First-principles data

| crystal | symmetry | system | method | work function [eV] |
|---|---|---|---|---|
| Sc2RhZn(110) surface | P4/mmm | d_slab = 4.6 Å | GGA-PBEsol | 3.56 |
| ordered Hf0.5Zr0.5B2(11-20) surface | P6/mmm | d_slab = 7.9 Å | GGA-PBEsol | 4.19 |